Calculated properties

hydroxylated α-cristobalite SiO2(101) (single silanols, 4.9 OH/nm²), band of the Si-O stretch of OH bonded to Si (mixed with the motion of the slab's own bonds; the lower in wavenumber of 2 such; one mode per cell) at the reacting site after the step O-SiMe3* + ZrCl4 → O-ZrCl3* + SiMe3Cl (earlier: SiMe3(NMe2) binds at O-H and loses NMe2 as HNMe2), 1.6 nm² surface cell by rev-vdW-DF2 (remark: the product may have lower forms) => mean length of the stretching bonds 1.646 Å